Calculated properties

| formula | symmetry | system | method | remark | result |
|---|---|---|---|---|---|
| Ir5 V1 | Cmmm | (100) facet, 7.6 Å slab | HISS | doubtful: it includes the strain energy of another functional's geometry | surface energy 3.82 J/m2 |
| Al2 As3 Cd3 Ga1 Se3 | Cm | - | r2SCAN | - | density 5.018 g/cm³; mean distance to the nearest neighbour 2.488 Å; lattice constant a 7.134 Å; lattice constant b 12.36 Å; lattice constant c 7.325 Å; β of the conventional cell 108.9 ° |
| Mn1 Ni3 | P6₃/mmc | Cd_Mn, 1 of 6 replaced | r2SCAN+rVV10 | - | density of states within about 0.4 eV of the Fermi level 0.703 states/eV per atom; spin polarisation near the Fermi level -48.09 %; net spin moment of the cell 29.86 μB; largest spin moment on one atom 3.675 μB |
| Bi2 Ir1 Sc4 | C2/c | Pt_Ir, 1 of 4 replaced | r2SCAN | - | density of states within about 0.4 eV of the Fermi level 0.610 states/eV per atom |
| BaVNiP2 | I-4m2 | - | PBEsol+DMFT | - | largest lasting moment of a d shell in the paramagnet 0.763 μB; largest instantaneous moment of a d shell 1.989 μB; mass enhancement of the quasiparticles 1.697 |
| C1 Ge6 Si1 | P1 | neutral V_Ge (site 1 of 6), 32-atom cell, μ_i = μ_i(pure element) | HSE06 | doubtful: it includes the strain energy of another functional's geometry | defect formation energy 2.31 eV |
| As1 Bi1 S3 | Pnma | (010) facet, 7.5 Å slab | HISS | doubtful: it includes the strain energy of another functional's geometry | surface energy 0.16 J/m2 |
| Mg1 Se5 Te2 Zn6 | R3m | - | r2SCAN | - | lattice constant a 4.121 Å; lattice constant c 71.11 Å |
| Ni1 P4 Pd7 Y2 | C2 | middle impurity pair | r2SCAN+SOC | doubtful: it includes the strain energy of another functional's geometry | interaction energy of the pair (negative for attraction) 0.097 eV |
| ScHfPd6 | P4/mmm | Cu substituting for Pd (next to 8 Pd and 4 Sc), 1 in 24 | PBEsol | doubtful | substitution energy 0.52 eV |
| Pt1 Sc6 Sn2 | P31m | Cd_Sn, 1 of 12 replaced | r2SCAN | - | substitution energy 1.28 eV |
| Co5 Ni6 Pt3 | P3m1 | - | PET-OMat-S (machine-learned potential) | - | shear modulus (Hill average) 85.41 GPa; Young's modulus (Hill average) 225.0 GPa; elastic constant C11 352.5 GPa; elastic constant C12 153.2 GPa; elastic constant C13 123.2 GPa; elastic constant C33 343.2 GPa |
| As6 Sc5 Ti1 | C2/m | neutral V_As (site 1 of 2), simulation box of 36 atoms | r2SCAN+SOC | - | density of states within about 0.4 eV of the Fermi level 0.366 states/eV per atom |
| As1 Fe3 | Pm-3m | - | LDA | - | density of states within about 0.2 eV of the Fermi level 1.615 states/eV per atom; mean Fermi velocity 1.594 10⁵ m/s; spin polarisation near the Fermi level -70.82 %; largest spin moment on one atom 1.122 μB |
| Ir3 Ti4 | P6₃/m | - | r2SCAN+SOC | doubtful: it includes the strain energy of another functional's geometry | energy of formation -0.78 eV/atom |
| Cu9 Ni1 Pt2 | Cmmm | neutral Ni_Cu (site 2 of 4), 24-atom cell, μ_i = μ_i(pure element) | PET-OMat-S (machine-learned potential) | - | defect formation energy 0.23 eV |
| Ca3RhSn3 | C2/m | (110) surface, 8.4 Å film | r2SCAN | - | theoretical band gap 0.00 eV |
| WSiC2 | R3m | Ge substituting for C (site 3 of 8), 12.5% Ge | r2SCAN | - | density of states within about 0.4 eV of the Fermi level 0.414 states/eV per atom |
| B3 N6 Na1 Pb3 Sr1 | R-3m | - | PBEsol | - | elastic Debye temperature 328.0 K |
| YSc2In3N6 | P4mm | neutral Sc vacancy (site 1 of 2), 48-atom cell | PBEsol | - | net spin moment of the cell 1.004 μB; largest spin moment on one atom 0.276 μB |
| Nb1 Se4 Te4 W3 | Pm | neutral V_Te (site 2 of 4), 24-atom cell, μ_i = μ_i(pure element) | r2SCAN | doubtful: it includes the strain energy of another functional's geometry | defect formation energy 2.63 eV |
| BaAuO2 | P63/mmc | - | PBEsol | - | density of states within about 0.4 eV of the Fermi level 1.074 states/eV per atom |
| Ga3 In1 Se4 | Pmm2 | P_Se (site 2 of 4), 1 of 16 replaced | N12 | doubtful: it includes the strain energy of another functional's geometry | substitution energy 1.61 eV |
| Cd4 S1 Se1 Te2 | Pmm2 | neutral V_S, simulation box of 32 atoms | HSE06@PBE | - | theoretical widest gap near the Fermi level 1.895 eV; theoretical gap between filled and empty levels 1.895 eV |